crystal & case & theory & result \\
\hline
NbF$_5$ + SiH$_2$ → Nb(SiH$_2$F)F$_4$ (insertion, gas phase) & - & ωB97X-D3(BJ) & length of the reacting Nb–F bond in the first reactant 1.87 Å; Mayer bond order of the first reactant's reacting niobium–fluorine bond 0.93; Nb Hirshfeld charge (first reactant) 1.16 e \\
reactant complex (RC) for the ligand-exchange reaction NbF$_5$ + SiH(CH$_3$)$_3$ → NbHF$_4$ + SiF(CH$_3$)$_3$ in the gas phase & singlet & ωB97X-D3(BJ) & d(Nb–F) for the bond broken by the reaction 1.88 Å; Nb-F Mayer bond order (bond broken by the reaction) 0.89; d(Si–H) for the bond broken by the reaction 1.52 Å; Si-H Mayer bond order (bond broken by the reaction) 0.64; r(Nb–H) for the bond made in the reaction 2.07 Å; Mayer bond order for the niobium–hydrogen bond established in the course of the reaction 0.29 \\
the product complex of the gas-phase abstraction NbF5 + CH3 → NbF4 + CH3F & doublet & ωB97X-D3(BJ) & d(Nb–F) for the bond broken by the reaction 2.36 Å; Nb-F Mayer bond order (bond broken by the reaction) 0.16; r(C–F) for the bond made in the reaction 1.42 Å; Mayer bond order for the carbon–fluorine bond established in the course of the reaction 0.76 \\
gas-phase adduct of NbF$_5$ with SiH$_2$Cl$_2$ preceding the silylation step that forms Nb(SiHCl$_2$)F$_4$ and HF & singlet & ωB97X-D3(BJ) & d(Nb–F) for the bond broken by the reaction 1.88 Å; Nb-F Mayer bond order (bond broken by the reaction) 0.85; d(H–Si) for the bond broken by the reaction 1.47 Å; H-Si Mayer bond order (bond broken by the reaction) 0.95; r(Nb–Si) for the bond made in the reaction 3.78 Å; Mayer bond order for the niobium–silicon bond established in the course of the reaction 0.00 \\
reactant complex (RC) for the ligand-exchange reaction NbF$_5$ + AlH(CH$_3$)$_2$ → NbHF$_4$ + Al(CH$_3$)$_2$F in the gas phase & singlet & ωB97X-D3(BJ) & d(Nb–F) for the bond broken by the reaction 2.09 Å; Nb-F Mayer bond order (bond broken by the reaction) 0.37; d(Al–H) for the bond broken by the reaction 1.58 Å; Al-H Mayer bond order (bond broken by the reaction) 0.96; r(Nb–H) for the bond made in the reaction 3.99 Å; Mayer bond order for the niobium–hydrogen bond established in the course of the reaction 0.00 \\